DFT (PBEsol) run on hexagonal rubidium barium antimonide RbBaSb (P63/mmc, hexagonal) finished: formation enthalpy = -0.60 eV/atom
DFT (PBEsol) run on monoclinic Hg2Cu3 intermetallic (C2/m, monoclinic) finished: formation enthalpy = 0.12 eV/atom
PET-OMat-S (machine-learned potential) run on Na2AcYTe3S (Pm) finished: formation enthalpy = -1.45 eV/atom
hybrid DFT (HSE06) run on hexagonal AlTi4C2Se (P-6m2, hexagonal) finished: formation enthalpy = -1.02 eV/atom
optB86b-vdW run on CoPt8 (I4/mmm) (remark: doubtful: it includes the strain energy of another functional's geometry) finished: formation enthalpy = -0.03 eV/atom
hybrid DFT (HSE06) run on tetragonal YAg2Ga2 intermetallic (I4/mmm, tetragonal) finished: formation enthalpy = -0.40 eV/atom
DFT (PBEsol) run on cubic lanthanum gold antimonide LaAu4Sb (F-43m, cubic) finished: formation enthalpy = -0.48 eV/atom
r²SCAN+SOC run on tetragonal Ta8CuRuRh2 intermetallic (I4/mmm, tetragonal) finished: formation enthalpy = -0.17 eV/atom
DFT (r2SCAN) run on tetragonal lithium calcium arsenide LiCaAs (P4/nmm, tetragonal) finished: formation enthalpy = -0.87 eV/atom
DFT (PBEsol) run on tetragonal beryllium zinc selenide BeZnSe2 (P-4m2, tetragonal) finished: formation enthalpy = -0.71 eV/atom
hybrid DFT (HSE06) run on NaCl (P42/mnm) finished: formation enthalpy = -1.87 eV/atom; vs measured: NaCl (NaCl type, Fm-3m): formation enthalpy -413 kJ/mol (298 K)
MACE-MPA-0 (machine-learned potential) run on monoclinic Sc5BN6 (P2/m, monoclinic) finished: formation enthalpy = -1.30 eV/atom